## Bi2S2Se in Immm
DFT (LDA) results
volume: 30 Å³ per atom

## SnAuSb in P4222
DFT-PBEsol results
formation energy: -0.1 eV per atom